r²SCAN predicts that K2TiTeO6 (#225) has a compression modulus of 173 GPa.